DFT-PBEsol gives tetragonal SrIr<sub>2</sub>Si<sub>2</sub>(100) (P4/nmm) (4.1 Å slab) a vacuum work function of 3.7 eV.
DFT-r2SCAN predicts that rhombohedral Ru<sub>5</sub>Rh(10-10) (R32) (8.1 Å slab) has a vacuum work function of 4.4 eV.
DFT-HSE06 predicts that the (10-10) surface of YbAuIn (P-62m) (6.7 Å film) has a vacuum work function of 3.0 eV.
DFT-HSE06 gives tetragonal RhCo(110) (I4<sub>1</sub>/amd) (10.2 Å slab) (remark: doubtful) a vacuum work function of 4.4 eV.
DFT-HSE06 gives tetragonal Sc<sub>3</sub>RhAu<sub>2</sub>(101) (P4/mmm) (9.4 Å slab) a vacuum work function of 3.4 eV.
r2SCAN+rVV10 predicts that orthorhombic YScAg<sub>4</sub>(100) (Cmmm) (5.1 Å slab) has a vacuum work function of 3.6 eV.
DFT-PBEsol gives the (010) surface of VMoAs4 (Cm) (8.2 Å film) a vacuum work function of 4.7 eV.
DFT-PBEsol predicts that the (101) surface of Nb4VIr5 (P4/mmm) (11.2 Å film) has a vacuum work function of 4.3 eV.
optB86b-vdW predicts that the (010) surface of MoCr (Cmmm) (10.7 Å film) has a vacuum work function of 4.8 eV.
DFT-r2SCAN predicts that MoTiV₂O₈(010) surface (Immm, #71) (9.8 Å thick film) has a vacuum work function of 5.1 eV.
HISS gives rock-salt ScSe(110) (15.3 Å slab) a vacuum work function of 3.0 eV.
DFT-HSE06 gives tetragonal Ag<sub>3</sub>Cu(110) (P4/mmm) (4.0 Å slab) (remark: doubtful) a vacuum work function of 4.3 eV.